SCAN gives monoclinic Ag5In3O4 (No. 6) a calculated band gap of 0.0 eV.